Calculated properties

At the LAK level, tetragonal ZrRuCoSi₂ in I4̄m2 shows a volume of 14.8 Å³ per atom.